Computed values

formula; symmetry; case; theory; result
B1 CaO; -; -1.2% [110] uniaxial strain; PBEsol; "energy relative to the unstrained cell 1.220 meV/atom; uniaxial stress, positive in tension -2.373 GPa"
rhombohedral TaNb₅C₆; R32; -1% isotropic strain within the (0001) plane; PET-MAD-S 1.6 (machine-learned potential); "energy relative to the unstrained cell 5.445 meV/atom; mean in-plane stress, positive in tension -6.903 GPa"
rhombohedral AgTlO₂; R3̄m; +3.6% isotropic strain within the (112̄0) plane; SevenNet-l3i5 (machine-learned potential); "energy relative to the unstrained cell 21.85 meV/atom; mean in-plane stress, positive in tension 5.605 GPa"
monoclinic Ag₂ZnSnSTe₃; Cm; +1% isotropic strain within the (001) plane; r2SCAN; "energy relative to the unstrained cell 0.825 meV/atom; mean in-plane stress, positive in tension 0.458 GPa"
monoclinic Ta₂SnO₆; C2/c; -1% [010] uniaxial strain; PBEsol; "energy relative to the unstrained cell 0.555 meV/atom; uniaxial stress, positive in tension -1.340 GPa"
MgGeO₃ ilmenite; -; +1% [0001] uniaxial strain; PET-OMAD-S (machine-learned potential); "energy relative to the unstrained cell 0.747 meV/atom; uniaxial stress, positive in tension 2.453 GPa"
36H-SiC; P3m1; +1% biaxial strain in the (0001) plane, other dimensions held; Vashishta (force field); "energy relative to the unstrained cell 3.411 meV/atom; mean in-plane stress, positive in tension 5.106 GPa"
rhombohedral Sc₂Ru₃Co; R3̄m; +2% [0001] uniaxial strain; PBEsol; "energy relative to the unstrained cell 4.353 meV/atom; uniaxial stress, positive in tension 4.635 GPa"
Mo2SSe2Te; P3m1; +3% biaxial strain in the (0001) plane, other dimensions held; r²SCAN+rVV10; "energy relative to the unstrained cell 23.99 meV/atom; mean in-plane stress, positive in tension 5.933 GPa"
In2Ga4AlSb7; R3m; +1.5% biaxial strain in the (11-20) plane; PBEsol; "energy relative to the unstrained cell 3.857 meV/atom; mean in-plane stress, positive in tension 1.411 GPa"
orthorhombic C₄H₁₆Cl₆N₂Pt; Immm; -2.4% [100] uniaxial strain; r²SCAN+rVV10; "energy relative to the unstrained cell 0.541 meV/atom; uniaxial stress, positive in tension -0.580 GPa"
tetragonal MnFe₂PtNi₂; P4mm; -1% isotropic strain within the (001) plane; MACE-MPA-0 (machine-learned potential); "energy relative to the unstrained cell 1.224 meV/atom; mean in-plane stress, positive in tension -1.579 GPa"
monoclinic Cu₂Al₉; P2₁/c; sheared by +2.25% between the [010] and [100] axes; PET-OMat-S (machine-learned potential); "energy relative to the unstrained cell 0.754 meV/atom; shear stress 0.667 GPa"
Sb4Te3; R-3m; +1.8% shear strain between [11-20] and [0001]; PBEsol; "energy relative to the unstrained cell 1.331 meV/atom; shear stress 0.779 GPa"
orthorhombic C₄H₁₀N₂O₄; P2₁2₁2₁; -0.5% isotropic strain within the (001) plane; MACE-MPA-0+D3(BJ) (machine-learned potential); "energy relative to the unstrained cell 0.064 meV/atom; mean in-plane stress, positive in tension -0.245 GPa"
orthorhombic Cu₂CdSiSe₂Te₂; Fmm2; -2.25% isotropic strain within the (100) plane; r2SCAN; "energy relative to the unstrained cell 8.457 meV/atom; mean in-plane stress, positive in tension -2.362 GPa"